DFT results

When the gas-phase dissociation CaCl2 → CaCl + Cl is calculated with B2GP-PLYP-D3(BJ)//ωB97X-D3(BJ) (remark: not checked against measurements), the bond dissociation energy at 0 K is 4.81 eV. When the gas-phase dissociation [CuF]2 → CuF + CuF is calculated with B2GP-PLYP-D3(BJ)//ωB97X-D3(BJ) (remark: not checked against measurements), the bond dissociation energy at 0 K is 1.91 eV. When the gas-phase dissociation Ga(CH2SiMe3)Cl2 → Ga(CH2SiMe3)Cl + Cl is calculated with ωB97M-V//ωB97X-D3(BJ) (remark: not checked against measurements), the bond dissociation energy at 0 K is 4.37 eV. We ran ωB97M-V//ωB97X-D3(BJ) on the gas-phase dissociation HfCl4(SMe2) → HfCl4 + Me2S (remark: not checked against measurements) and found that its bond dissociation energy at 0 K is 0.78 eV. When the gas-phase dissociation WO2(OEt)2 → WO2(OEt) + OEt is calculated with PBE0-D3(BJ)//ωB97X-D3(BJ) (remark: not checked against measurements; a structure keeps a stray imaginary mode), the bond dissociation energy at 0 K is 4.48 eV. When the unimolecular decomposition of SOF3(g) to SF3(g) and O(g) is calculated with B2GP-PLYP-D3(BJ)//ωB97X-D3(BJ) (remark: not checked against measurements), the bond dissociation energy at 0 K is 3.90 eV. When the unimolecular decomposition of InH3(CO)(g) to InH2(CO)(g) and H(g) is calculated with CCSD(T)//ωB97X-D3(BJ) (remark: not checked against measurements), the bond dissociation energy at 0 K is 3.09 eV. When the gas-phase dissociation ZnEtPh → ZnEt + Ph is calculated with PBE0-D3(BJ)//ωB97X-D3(BJ) (remark: not checked against measurements), the bond dissociation energy at 0 K is 3.33 eV. When the unimolecular decomposition of RuOF3(g) to RuOF2(g) and F(g) is calculated with r2SCAN-D4//ωB97X-D3(BJ) (remark: not checked against measurements), the bond dissociation energy at 0 K is 3.48 eV. We ran PBE0-D3(BJ)//ωB97X-D3(BJ) on the unimolecular decomposition of CoFCl2(g) to CoFCl(g) and Cl(g) (remark: not checked against measurements) and found that its bond dissociation energy at 0 K is 2.07 eV. We ran B2GP-PLYP-D3(BJ)//ωB97X-D3(BJ) on the unimolecular decomposition of BF2(OH)(g) to BF(OH)(g) and F(g) (remark: not checked against measurements) and found that its bond dissociation energy at 0 K is 7.19 eV. We ran r2SCAN-D4//ωB97X-D3(BJ) on the gas-phase dissociation Rh(Me-amd)(CO) → Rh(CO) + Me-amd (Me-amd: N,N'-dimethylacetamidinato) (remark: not checked against measurements) and found that its bond dissociation energy at 0 K is 3.25 eV. We ran B2GP-PLYP-D3(BJ)//ωB97X-D3(BJ) on the gas-phase dissociation TaCl3(OMe) → TaCl3 + OCH3 (remark: not checked against measurements; a ground state's spin is unsure) and found that its bond dissociation energy at 0 K is 4.63 eV. When the gas-phase dissociation RhCp(CO)(CNMe) → RhCp(CNMe) + CO (CNMe: methyl isocyanide) is calculated with PBE0-D3(BJ)//ωB97X-D3(BJ) (remark: not checked against measurements; a ground state's spin is unsure), the bond dissociation energy at 0 K is 2.50 eV. We ran r2SCAN-D4//ωB97X-D3(BJ) on the gas-phase dissociation GaCl(NMe3) → GaCl + NMe3 (remark: not checked against measurements) and found that its bond dissociation energy at 0 K is 0.61 eV. We ran r2SCAN-D4//ωB97X-D3(BJ) on the unimolecular decomposition of WSF(g) to WS(g) and F(g) (remark: not checked against measurements; a ground state's spin is unsure) and found that its bond dissociation energy at 0 K is 6.47 eV.